First-principles data

Within rev-vdW-DF2, Al(CH<sub>3</sub>)F<sub>2</sub>* on Mo(111) is found to have a change in zero-point vibrational energy (ZPVE) upon adsorption of 0 eV, a net adsorbate charge (Bader partitioning of the electron density) of -0.42 e, a ΔΦ upon adsorption (1 adsorbate per 1.2 nm²) of 0.01 eV and a harmonic ν<sub>max</sub> of the adsorbate of 2949 cm⁻¹.